Simulation summary

With optB86b-vdW, we obtain for Si₄HBr (P2/m, No. 10) a calculated ΔE (lowest direct gap − fundamental gap, free-standing 1L) of 0.00 eV, a single-layer E_vac − E_VBM (E_vac − E_F for a metal) of 5.56 eV, a vacuum level difference across the freestanding monolayer of 0.00 eV, a calculated E_g(monolayer) − E_g(bulk) of 0.03 eV and a 2D magnetization M_2D of a freestanding layer of 0 μB per nm². Calculations on NaCa₃S₂Br₃ (P3m1, No. 156) with r2SCAN+rVV10 yield a calculated ΔE (lowest direct gap − fundamental gap, free-standing 1L) of 0.27 eV, a single-layer E_vac − E_VBM (E_vac − E_F for a metal) of 6.15 eV, a vacuum level difference across the freestanding monolayer of 3.64 eV, a calculated E_g(monolayer) − E_g(bulk) of -1.48 eV and a 2D magnetization M_2D of a freestanding layer of 0 μB per nm². Calculations on PtTe₂ (P3̄m1, No. 164) with vdW-DF-cx yield a calculated ΔE (lowest direct gap − fundamental gap, free-standing 1L) of 0.48 eV, a single-layer E_vac − E_VBM (E_vac − E_F for a metal) of 4.79 eV, a vacuum level difference across the freestanding monolayer of 0.00 eV, a calculated E_g(monolayer) − E_g(bulk) of 0.64 eV and a 2D magnetization M_2D of a freestanding layer of 0 μB per nm². Calculations on AcCl₂F (P6₃/mmc, No. 194) with optB86b-vdW yield a calculated ΔE (lowest direct gap − fundamental gap, free-standing 1L) of 0.11 eV, a single-layer E_vac − E_VBM (E_vac − E_F for a metal) of 8.30 eV, a vacuum level difference across the freestanding monolayer of 0.00 eV, a calculated E_g(monolayer) − E_g(bulk) of 0.68 eV and a 2D magnetization M_2D of a freestanding layer of 0 μB per nm². With r2SCAN+D3, we obtain for ZrNBr (R3̄m, No. 166) a calculated ΔE (lowest direct gap − fundamental gap, free-standing 1L) of 0.41 eV, a single-layer E_vac − E_VBM (E_vac − E_F for a metal) of 6.58 eV, a vacuum level difference across the freestanding monolayer of 0.00 eV, a calculated E_g(monolayer) − E_g(bulk) of 0.21 eV and a 2D magnetization M_2D of a freestanding layer of 0 μB per nm². With vdW-DF-cx, we obtain for SnSe (P3m1, No. 156) a calculated ΔE (lowest direct gap − fundamental gap, free-standing 1L) of 0.26 eV, a single-layer E_vac − E_VBM (E_vac − E_F for a metal) of 5.90 eV, a vacuum level difference across the freestanding monolayer of 0.76 eV, a calculated E_g(monolayer) − E_g(bulk) of 2.25 eV and a 2D magnetization M_2D of a freestanding layer of 0 μB per nm². With r2SCAN+rVV10, we obtain for NiBr₂ (R3̄m, No. 166) a calculated ΔE (lowest direct gap − fundamental gap, free-standing 1L) of 0.75 eV, a single-layer E_vac − E_VBM (E_vac − E_F for a metal) of 6.61 eV, a vacuum level difference across the freestanding monolayer of 0.00 eV, a calculated E_g(monolayer) − E_g(bulk) of 0.01 eV and a 2D magnetization M_2D of a freestanding layer of 17.4 μB per nm². With r2SCAN+U+rVV10, we obtain for CrV₂I₆ (C2/m, No. 12) a calculated ΔE (lowest direct gap − fundamental gap, free-standing 1L) of 0.05 eV, a single-layer E_vac − E_VBM (E_vac − E_F for a metal) of 5.26 eV, a vacuum level difference across the freestanding monolayer of 0.00 eV, a calculated E_g(monolayer) − E_g(bulk) of 0.36 eV and a 2D magnetization M_2D of a freestanding layer of 22.8 μB per nm². With r2SCAN+rVV10, we obtain for LiCu₂TaTe₄ (P4̄2m, No. 111) a calculated ΔE (lowest direct gap − fundamental gap, free-standing 1L) of 0.04 eV, a single-layer E_vac − E_VBM (E_vac − E_F for a metal) of 4.98 eV, a vacuum level difference across the freestanding monolayer of 0.00 eV, a calculated E_g(monolayer) − E_g(bulk) of 0.41 eV and a 2D magnetization M_2D of a freestanding layer of 0 μB per nm². Calculations on Li₃SbTe₃ (P31m, No. 157) with r2SCAN+rVV10 yield a calculated ΔE (lowest direct gap − fundamental gap, free-standing 1L) of 0.07 eV, a single-layer E_vac − E_VBM (E_vac − E_F for a metal) of 5.37 eV, a vacuum level difference across the freestanding monolayer of 0.24 eV, a calculated E_g(monolayer) − E_g(bulk) of 1.01 eV and a 2D magnetization M_2D of a freestanding layer of 0 μB per nm². Calculations on LiPO3 (Pbcm) (orbitals: Li O P) with r2SCAN+D4 yield a calculated ΔE (lowest direct gap − fundamental gap, free-standing 1L) of 0.04 eV, a single-layer E_vac − E_VBM (E_vac − E_F for a metal) of 8.29 eV, a vacuum level difference across the freestanding monolayer of 0.00 eV, a calculated E_g(monolayer) − E_g(bulk) of 0.30 eV and a 2D magnetization M_2D of a freestanding layer of 0 μB per nm². Calculations on 1T-Lu₂CCl₂ (P3̄m1, No. 164) with r2SCAN+rVV10 yield a calculated ΔE (lowest direct gap − fundamental gap, free-standing 1L) of 0.14 eV, a single-layer E_vac − E_VBM (E_vac − E_F for a metal) of 5.85 eV, a vacuum level difference across the freestanding monolayer of 0.00 eV, a calculated E_g(monolayer) − E_g(bulk) of 0.08 eV and a 2D magnetization M_2D of a freestanding layer of 0 μB per nm². Calculations on Si₂O₃ClF (P1, No. 1) with r2SCAN+rVV10 yield a calculated ΔE (lowest direct gap − fundamental gap, free-standing 1L) of 0.00 eV, a single-layer E_vac − E_VBM (E_vac − E_F for a metal) of 8.94 eV, a vacuum level difference across the freestanding monolayer of 0.48 eV, a calculated E_g(monolayer) − E_g(bulk) of 0.50 eV and a 2D magnetization M_2D of a freestanding layer of 0 μB per nm². With r2SCAN+rVV10, we obtain for BC₂N (Pm, No. 6) a calculated ΔE (lowest direct gap − fundamental gap, free-standing 1L) of 0.00 eV, a single-layer E_vac − E_VBM (E_vac − E_F for a metal) of 4.97 eV, a vacuum level difference across the freestanding monolayer of 0.00 eV, a calculated E_g(monolayer) − E_g(bulk) of 0.87 eV and a 2D magnetization M_2D of a freestanding layer of 0 μB per nm². Calculations on PdSeS (P2₁/c, No. 14) with vdW-DF3-opt2 yield a calculated ΔE (lowest direct gap − fundamental gap, free-standing 1L) of 0.18 eV, a single-layer E_vac − E_VBM (E_vac − E_F for a metal) of 5.71 eV, a vacuum level difference across the freestanding monolayer of 0.00 eV, a calculated E_g(monolayer) − E_g(bulk) of 0.86 eV and a 2D magnetization M_2D of a freestanding layer of 0 μB per nm². Calculations on Tl₂O (R3̄m, No. 166) with rev-vdW-DF2 yield a calculated ΔE (lowest direct gap − fundamental gap, free-standing 1L) of 0.00 eV, a single-layer E_vac − E_VBM (E_vac − E_F for a metal) of 4.98 eV, a vacuum level difference across the freestanding monolayer of 0.00 eV, a calculated E_g(monolayer) − E_g(bulk) of 0.60 eV and a 2D magnetization M_2D of a freestanding layer of 0 μB per nm². Calculations on Mg2H2O (P-3m1) (orbitals: H Mg O) with r2SCAN+rVV10 yield a calculated ΔE (lowest direct gap − fundamental gap, free-standing 1L) of 0.05 eV, a single-layer E_vac − E_VBM (E_vac − E_F for a metal) of 7.30 eV, a vacuum level difference across the freestanding monolayer of 0.00 eV, a calculated E_g(monolayer) − E_g(bulk) of 0.69 eV and a 2D magnetization M_2D of a freestanding layer of 0 μB per nm². Calculations on GeO2 (P-31m) with rev-vdW-DF2 yield a calculated ΔE (lowest direct gap − fundamental gap, free-standing 1L) of 0.00 eV, a single-layer E_vac − E_VBM (E_vac − E_F for a metal) of 8.84 eV, a vacuum level difference across the freestanding monolayer of 0.00 eV, a calculated E_g(monolayer) − E_g(bulk) of 0.35 eV and a 2D magnetization M_2D of a freestanding layer of 0 μB per nm². Calculations on SbAsTe (Pc, No. 7) with r2SCAN+D4 yield a calculated ΔE (lowest direct gap − fundamental gap, free-standing 1L) of 0.19 eV, a single-layer E_vac − E_VBM (E_vac − E_F for a metal) of 4.98 eV, a vacuum level difference across the freestanding monolayer of 0.00 eV, a calculated E_g(monolayer) − E_g(bulk) of 1.38 eV and a 2D magnetization M_2D of a freestanding layer of 0 μB per nm². Calculations on Al₂O₂ClF (P2₁/m, No. 11) with vdW-DF-cx yield a calculated ΔE (lowest direct gap − fundamental gap, free-standing 1L) of 0.00 eV, a single-layer E_vac − E_VBM (E_vac − E_F for a metal) of 8.10 eV, a vacuum level difference across the freestanding monolayer of 0.00 eV, a calculated E_g(monolayer) − E_g(bulk) of 0.06 eV and a 2D magnetization M_2D of a freestanding layer of 0 μB per nm². With r2SCAN+D4, we obtain for SbAsO₃ (P2₁/c, No. 14) (orbitals: As O Sb) a calculated ΔE (lowest direct gap − fundamental gap, free-standing 1L) of 0.16 eV, a single-layer E_vac − E_VBM (E_vac − E_F for a metal) of 5.79 eV, a vacuum level difference across the freestanding monolayer of 0.00 eV, a calculated E_g(monolayer) − E_g(bulk) of 0.64 eV and a 2D magnetization M_2D of a freestanding layer of 0 μB per nm². Calculations on CdInO2Cl (P-3m1) with rev-vdW-DF2 yield a calculated ΔE (lowest direct gap − fundamental gap, free-standing 1L) of 0.00 eV, a single-layer E_vac − E_VBM (E_vac − E_F for a metal) of 8.02 eV, a vacuum level difference across the freestanding monolayer of 0.00 eV, a calculated E_g(monolayer) − E_g(bulk) of 0.14 eV and a 2D magnetization M_2D of a freestanding layer of 0 μB per nm². Calculations on Lu(OH)Br₂ (P1̄, No. 2) with r2SCAN+D4 yield a calculated ΔE (lowest direct gap − fundamental gap, free-standing 1L) of 0.07 eV, a single-layer E_vac − E_VBM (E_vac − E_F for a metal) of 7.38 eV, a vacuum level difference across the freestanding monolayer of 0.00 eV, a calculated E_g(monolayer) − E_g(bulk) of 0.30 eV and a 2D magnetization M_2D of a freestanding layer of 0 μB per nm². With r2SCAN+rVV10, we obtain for rhombohedral Bi₂Se₃ (R3̄m, No. 166) a calculated ΔE (lowest direct gap − fundamental gap, free-standing 1L) of 0.35 eV, a single-layer E_vac − E_VBM (E_vac − E_F for a metal) of 6.20 eV, a vacuum level difference across the freestanding monolayer of 0.00 eV, a calculated E_g(monolayer) − E_g(bulk) of 0.59 eV and a 2D magnetization M_2D of a freestanding layer of 0 μB per nm². With r2SCAN+rVV10, we obtain for Sn₂P₂S₆ (P1̄, No. 2) a calculated ΔE (lowest direct gap − fundamental gap, free-standing 1L) of 0.16 eV, a single-layer E_vac − E_VBM (E_vac − E_F for a metal) of 6.24 eV, a vacuum level difference across the freestanding monolayer of 0.00 eV, a calculated E_g(monolayer) − E_g(bulk) of 0.25 eV and a 2D magnetization M_2D of a freestanding layer of 0 μB per nm². Calculations on SbAsTe₃ (R3c, No. 161) with r2SCAN+rVV10 yield a calculated ΔE (lowest direct gap − fundamental gap, free-standing 1L) of 0.09 eV, a single-layer E_vac − E_VBM (E_vac − E_F for a metal) of 5.25 eV, a vacuum level difference across the freestanding monolayer of 0.63 eV, a calculated E_g(monolayer) − E_g(bulk) of 0.84 eV and a 2D magnetization M_2D of a freestanding layer of 0 μB per nm². Calculations on PbBiSe₂I (R3m, No. 160) with rev-vdW-DF2 yield a calculated ΔE (lowest direct gap − fundamental gap, free-standing 1L) of 0.18 eV, a single-layer E_vac − E_VBM (E_vac − E_F for a metal) of 6.22 eV, a vacuum level difference across the freestanding monolayer of 0.06 eV, a calculated E_g(monolayer) − E_g(bulk) of 0.31 eV and a 2D magnetization M_2D of a freestanding layer of 0 μB per nm². Calculations on TlPO2F2 (P-1) with rev-vdW-DF2 yield a calculated ΔE (lowest direct gap − fundamental gap, free-standing 1L) of 0.00 eV, a single-layer E_vac − E_VBM (E_vac − E_F for a metal) of 6.92 eV, a vacuum level difference across the freestanding monolayer of 0.00 eV, a calculated E_g(monolayer) − E_g(bulk) of 0.27 eV and a 2D magnetization M_2D of a freestanding layer of 0 μB per nm². Calculations on SbTe₂ (C2/m, No. 12) with r2SCAN+rVV10 yield a calculated ΔE (lowest direct gap − fundamental gap, free-standing 1L) of 0.18 eV, a single-layer E_vac − E_VBM (E_vac − E_F for a metal) of 4.45 eV, a vacuum level difference across the freestanding monolayer of 0.00 eV, a calculated E_g(monolayer) − E_g(bulk) of 0.73 eV and a 2D magnetization M_2D of a freestanding layer of 0 μB per nm². With rev-vdW-DF2, we obtain for RbKO (R-3m) a calculated ΔE (lowest direct gap − fundamental gap, free-standing 1L) of 0.25 eV, a single-layer E_vac − E_VBM (E_vac − E_F for a metal) of 1.90 eV, a vacuum level difference across the freestanding monolayer of 0.00 eV, a calculated E_g(monolayer) − E_g(bulk) of -0.42 eV and a 2D magnetization M_2D of a freestanding layer of 0 μB per nm². Calculations on NbTeSCl₂ (Cm, No. 8) with r2SCAN+rVV10 yield a calculated ΔE (lowest direct gap − fundamental gap, free-standing 1L) of 0.00 eV, a single-layer E_vac − E_VBM (E_vac − E_F for a metal) of 5.48 eV, a vacuum level difference across the freestanding monolayer of 0.72 eV, a calculated E_g(monolayer) − E_g(bulk) of 0.42 eV and a 2D magnetization M_2D of a freestanding layer of 0 μB per nm². With r2SCAN+D4, we obtain for CuGeI3 (P3m1) a calculated ΔE (lowest direct gap − fundamental gap, free-standing 1L) of 0.00 eV, a single-layer E_vac − E_VBM (E_vac − E_F for a metal) of 4.66 eV, a vacuum level difference across the freestanding monolayer of 1.08 eV, a calculated E_g(monolayer) − E_g(bulk) of -0.24 eV and a 2D magnetization M_2D of a freestanding layer of 0 μB per nm².